Calculated properties

ZrMo2O8 (C2/m), Sc replacing Zr (ScZr), 1 in 4 by LDA (remark: doubtful: it includes the strain energy of another functional's geometry) => substitution energy 3.42 eV
CuCdAlS3 (Cm), (010) surface, 3.8 Å film by HISS => calculated band gap 3.47 eV
Ta2RuFe3 (P63/mmc), (10-10) surface, 4.1 Å film by HSE12 (remark: doubtful: it includes the strain energy of another functional's geometry) => surface energy 2.38 J/m2
Ca2Pd2Ag (Immm), (100) surface, 4.5 Å film by r2SCAN+SOC (remark: doubtful) => work function 3.34 eV
HfVO4 (C2/m), N replacing O (N_O) (site 1 of 4), 1 in 24 by r2SCAN+D3(BJ) => net spin moment of the cell 5 μB, largest spin moment on one atom 0.794 μB
ordered In0.5Ga0.5AlS2Se (Cm) by rev-vdW-DF2 => hole mass (harmonic mean over directions) 0.779 m_e, energy of mixing from InAlS2Se and GaAlS2Se in the Cmc21 structure 4.992 meV/atom
Fr2KCl3 (P-3m1) by HSE06 => energy of formation -1.99 eV/atom
CuC3NH4I, 2D sheet by LDA => electron affinity 3.78 eV
Ta8V (I4/mmm) by optB88-vdW => density of states within about 0.2 eV of the Fermi level 1.412 states/eV per atom
KBiSeTe (R3m), (11-20) surface, 10.9 Å film by r2SCAN+D4 => electron affinity 3.18 eV
Si7C (I-42m), (100) surface, 12.9 Å film by LDA (remark: doubtful: it includes the strain energy of another functional's geometry) => surface energy 1.81 J/m2
Mn2NiAl3 (P4/mmm), (110) surface, 5.9 Å film by HSE06 => net moment 1.29 μB/atom
AgSbS2 (P2/c), (001) surface, 5.4 Å film by HSE06 => mean distance to the nearest neighbour 2.457 Å, distance between the film's outermost nuclei 3.074 Å, shortest distance between two atoms 2.364 Å
NiCuF6 (R-3), (11-20) surface, 4.9 Å film by r2SCAN => largest spin moment on one atom 2.032 μB
ordered Sr2Si0.5Ge0.5O4 (Cmmm) by rSCAN => mean electron mass 0.45 m_e
Ca3Ag3As2Sb (P-62m) by PET-OMat-S (machine-learned potential) => lowest optical phonon at the zone centre (negative if imaginary) 57.44 cm⁻¹
CN (Pnnm), Ni replacing N (NiN), 1 in 24 by TM (remark: doubtful: it includes the strain energy of another functional's geometry) => substitution energy 4.15 eV
Cs5AuAsP (R3m) by r2SCAN => volume 39.3 Å³/atom
B2 CoAl (Pm-3m), In replacing Al (InAl), 1 in 16 by rev-vdW-DF2 => density of states within about 0.4 eV of the Fermi level 0.523 states/eV per atom
Co3Pd, slab model of the (0001) surface, about 8 Å thick, with Ni for the outermost Pd by PBEsol => density of states within about 0.2 eV of the Fermi level 0.807 states/eV per atom, spin polarisation near the Fermi level -62.10 %, largest spin moment on one atom 1.821 μB
Cu2MnSiS4 (I-42m), In replacing Si (InSi), 1 in 5 by LDA => net spin moment of the cell 24 μB, largest spin moment on one atom 4.594 μB
W2SnS4Se2 (Cm), 2D sheet, 2 layers by r2SCAN+D3(BJ) (remark: doubtful) => ionization energy 5.67 eV
CrRh5 (Cmmm), (010) surface, 16.8 Å film by PBEsol => surface energy 2.63 J/m2
Cs3F2Cl (P-3m1), (10-10) surface, 3.8 Å film by HISS => ionization energy 6.80 eV